magnesium zinc selenide (MgZn₃Se₄) (space group #215), gold at an interstitial site (Auᵢ), alloy with ordered site occupancies / r2SCAN with HSE06 band edges (remark: a lower state may be missing) / zero-phonon transition energy for hole capture by the q = -1 defect: 2.32 eV / relaxation energy for hole capture in charge state -1: 0.45 eV / mean phonon energy Eph for capture of a hole by the -1 charge state: 25 meV / HR factor S, lower limit (h⁺ capture, charge state -1): 18.0 / classical nonradiative hole-trapping barrier (defect charge -1 before capture): 1.96 eV / emission FWHM at room temperature for hole capture in charge state -1: 0.37 eV
Ge₄SeS₃ (space group #2), tungsten dopant on a germanium site (W_Ge), alloy with ordered site occupancy, 2i crystallographic site with 3 adjacent sulfur atoms, 2.44 Å away on average / HSE06 / ZPL energy for electron capture by the +1 charge state: 0.85 eV / relaxation energy E_rel (electron capture, initial charge +1): 0.26 eV / mean phonon energy Eph for capture of an electron by the +1 charge state: 25 meV / lower-bound estimate of the Huang–Rhys parameter S for electron trapping in charge state +1: 10.3 / classical barrier height Eb for radiationless electron capture at defect charge +1: 0.33 eV / peak photon energy emitted if electron capture by the +1 charge state is radiative: 0.59 eV
HZO (HfZrO₄) (space group #4), argon at an interstitial site (Arᵢ), alloy with ordered site occupancies / r2SCAN with HSE06 band edges (remark: the carriers may be the host's own; a lower state may be missing; the guest may have taken a host atom's site) / ZPL energy for electron capture by the +2 charge state: 3.61 eV
Zn2SnO4 (space group P4122), Pt on Sn's site / r2SCAN with HSE06 band edges (remark: the carriers may be the host's own; a charge may not be stable) / ZPL energy for electron capture by the +1 charge state: 2.19 eV / relaxation energy E_rel (electron capture, initial charge +1): 0.47 eV / mean phonon energy Eph for capture of an electron by the +1 charge state: 63 meV / lower-bound estimate of the Huang–Rhys parameter S for electron trapping in charge state +1: 7.5 / classical barrier height Eb for radiationless electron capture at defect charge +1: 1.57 eV / emission linewidth at room temperature for electron capture by the +1 charge state: 0.44 eV
Bi₃SbTe₆ (space group #166), molybdenum at an interstitial site (Moᵢ), alloy with ordered site occupancies / r2SCAN+rVV10 with HSE06 band edges (remark: a lower state may be missing; a charge may not be stable; this method missed its lab check on levels) / zero-phonon transition energy for hole capture by the q = +2 defect: 0.43 eV / relaxation energy for hole capture in charge state +2: 0.45 eV / mean phonon energy Eph for capture of a hole by the +2 charge state: 12 meV / HR factor S, lower limit (h⁺ capture, charge state +2): 39.3 / classical nonradiative hole-trapping barrier (defect charge +2 before capture): 0.00 eV
monoclinic arsenic triselenide (space group #14), cobalt dopant on an arsenic site (Co_As), 4e Wyckoff site, 3 Se neighbours, mean distance 2.42 Å / r2SCAN+rVV10 with HSE06 band edges (remark: this method missed its lab check on levels) / ZPL energy for electron capture by the 0 charge state: 1.30 eV / relaxation energy E_rel (electron capture, initial charge 0): 0.23 eV / mean phonon energy Eph for capture of an electron by the 0 charge state: 19 meV / lower-bound estimate of the Huang–Rhys parameter S for electron trapping in charge state 0: 12.1 / classical barrier height Eb for radiationless electron capture at defect charge 0: 1.21 eV / emission linewidth at room temperature for electron capture by the 0 charge state: 0.27 eV
cubic strontium titanate, platinum at an interstitial site (Ptᵢ) / r2SCAN with HSE06 band edges (remark: a lower state may be missing; a charge may not be stable) / ZPL energy for electron capture by the +3 charge state: 2.69 eV / relaxation energy E_rel (electron capture, initial charge +3): 0.84 eV / mean phonon energy Eph for capture of an electron by the +3 charge state: 75 meV / lower-bound estimate of the Huang–Rhys parameter S for electron trapping in charge state +3: 11.2 / classical barrier height Eb for radiationless electron capture at defect charge +3: 1.01 eV / emission linewidth at room temperature for electron capture by the +3 charge state: 0.63 eV
ferroelectric lithium niobate (space group #161), rhodium dopant on a niobium site (Rh_Nb) / r2SCAN with HSE06 band edges / zero-phonon transition energy for hole capture by the q = -2 defect: 2.56 eV / relaxation energy for hole capture in charge state -2: 0.62 eV / mean phonon energy Eph for capture of a hole by the -2 charge state: 87 meV / HR factor S, lower limit (h⁺ capture, charge state -2): 7.2 / classical nonradiative hole-trapping barrier (defect charge -2 before capture): 1.51 eV / emission FWHM at room temperature for hole capture in charge state -2: 0.57 eV